| Formula | Space group | System | Method | HSE06 donor ionization energy [eV] | HSE06 defect acceptor level above the VBM [eV] | Deepest defect level from the nearest band edge (HSE06) [eV] |
|---|---|---|---|---|---|---|
| Sc6WO12 | R-3, No. 148 | Mn replacing Sc | the study of a defect in HSE06 (with r2SCAN's lattice and size correction) | 3.17 | 2.90 | 1.84 |